Computed values

compound	case	method	remark	result
the reaction Ti(CH3CH(CH3)O)4* + H* → Ti(CH3CH(CH3)O)3* + CH3CH(CH3)OH* on Si-terminated C54-TiSi2(111)	-	optB88-vdW//rev-vdW-DF2	this method puts whole depositions too far uphill	reaction energy (each species adsorbed separately) 0.82 eV
the reaction CHCHCHC* → CCHCHC* + H* on Al-terminated γ-TiAl(110)	-	r²SCAN+rVV10//rev-vdW-DF2	not checked against measurements; the slab's lower magnetic state isn't used	reaction energy (each species adsorbed separately) -0.37 eV
a-SiO2 with a surface OH coverage of 4.1 per nm²	reaction [C2H3O2]* + Ru(EtCp)2 → EtCp* + [C2H3O2]Ru(EtCp) (Ru(EtCp)2 = bis(ethylcyclopentadienyl)ruthenium) at a full inhibitor layer of acetic acid (bound by AcOH + OH* → C2H3O2* + H2O; 3.4 per nm²), 1.45 nm² supercell	HSE06-D3(BJ)//r²SCAN+rVV10	not checked against measurements; one patch of a glass that a learned potential made; the slab has a lower form	reaction energy (from the separated reactants to the adsorbed products) 2.12 eV; reaction energy (from the separated reactants to the separated products) 2.96 eV
the reaction SiHOH* → SiOH* + H* on Ru/Si-terminated CsCl-type RuSi(110)	-	r²SCAN+rVV10//rev-vdW-DF2	not checked against measurements	reaction energy (each species adsorbed separately) -0.02 eV
reaction between surface-bound HI and O that leaves OH and I adsorbed on a δ-Ni2Si(100) surface terminated by nickel (Miller indices for b < a < c)	-	rev-vdW-DF2	not checked against measurements	reaction energy (each species adsorbed separately) -1.62 eV
reaction MoCp(CO)2* → Mo(CO)2* + (Cp)* on Mo(111)	-	RPBE//rev-vdW-DF2	this method puts whole depositions too far uphill	reaction energy (each species adsorbed separately) -0.33 eV
Ru(0001) (clean surface)	reaction Ru(PhEt)(Et-chd) → Ru(PhEt)* + Et-chd* (Ru(PhEt)(Et-chd) = (1-ethyl-1,4-cyclohexadiene)(ethylbenzene)ruthenium) at a full inhibitor layer of bis(dimethylamino)dimethylsilane (bound by SiMe2(NMe2)2 → SiC6H17N2* + ½ H2; 1.9 per nm²), 1.57 nm² supercell	rev-vdW-DF2//r²SCAN+rVV10	not checked against measurements; a spectator ligand has slipped on or left its metal; the inhibitors move aside, over an unknown barrier	reaction energy (from the separated reactants to the adsorbed products) -0.14 eV
the reaction HCOOH* → CHOH* + O* on Rh(111) precovered with 6.0 Cl per nm²	1.01 nm² cell	r²SCAN+rVV10//rev-vdW-DF2	not checked against measurements; the slab's lower magnetic state isn't used	reaction energy (each species adsorbed separately) 0.84 eV
β-Si3N4(0001) surface with OH and NH densities of 6.0 and 6.0 nm⁻², respectively	reaction O-H* + RuCpEt(CO)2 → O-RuEt(CO)2* + CpH (RuCpEt(CO)2 = dicarbonyl(cyclopentadienyl)(ethyl)ruthenium), 1.50 nm² supercell	rev-vdW-DF2//r²SCAN+rVV10	not checked against measurements; the slab has a lower form	reaction energy (from the separated reactants to the adsorbed products) 0.42 eV; reaction energy (from the separated reactants to the separated products) 1.27 eV; desorption energy of the gaseous product 0.85 eV
the reaction TiI* → Ti* + I* on Si/Ti-terminated Ti5Si3(0001)	-	optB88-vdW//rev-vdW-DF2	this method puts whole depositions too far uphill; the program warned about an electronic state	reaction energy (each species adsorbed separately) -0.36 eV
transfer of one chlorine atom from adsorbed Al(acac)Cl2 to the Al/Sc-terminated Al3Sc(111) surface to form adsorbed Al(acac)Cl	acac: acetylacetonate	r²SCAN+rVV10//rev-vdW-DF2	this method puts whole depositions too far uphill	reaction energy (each species adsorbed separately) 0.23 eV
bare W(110)	reaction Ru(PhEt)(Et-chd) → Ru(PhEt)* + Et-chd* (Ru(PhEt)(Et-chd) = (1-ethyl-1,4-cyclohexadiene)(ethylbenzene)ruthenium), 1.13 nm² cell	optB88-vdW//r²SCAN+rVV10	not checked against measurements	reaction energy (from the separated reactants to the adsorbed products) -5.35 eV
reaction Al(iPr-amd)(C2H5)2* → Al(C2H5)2* + iPr-amd* on Al-terminated θ-CuAl2(001)	iPr-amd: N,N'-diisopropylacetamidinate	r²SCAN+rVV10//rev-vdW-DF2	this method puts whole depositions too far uphill	reaction energy (each species adsorbed separately) -0.25 eV
elementary step CH2CCHCCH* → CH2CCHC* + CH* on NiSi(111) with mixed Ni/Si termination	-	RPBE//rev-vdW-DF2	not checked against measurements	reaction energy (each species adsorbed separately) 0.68 eV
reaction Mo(N(CH3)2)4* → Mo(CH3NCH2)(N(CH3)2)3* + H* on Si-terminated tetragonal MoSi2(112)	-	optB88-vdW//rev-vdW-DF2	this method puts whole depositions too far uphill	reaction energy (each species adsorbed separately) -1.72 eV
vitreous Si4O5N2	reaction Si-N + H2O → Si-OH + H-N of one molecule with one Si-N bond, site-averaged over 3 representative bonds	r²SCAN on r²SCAN+rVV10 geometries	the same calculation in r2SCAN+rVV10 missed its lab check on reaction energies; a learned potential made the glass; at some sites the attacked bond doesn't fully break	reaction energy (from the free gas and the empty glass, negative if favourable) 0.67 eV